DFT results

| crystal | space group | theory | ⟨d<sub>NN</sub>⟩ (K site, 8-fold coordination) [angstrom] |
|---|---|---|---|
| KIBr | No. 8 | DFT-PBEsol | 3.519 |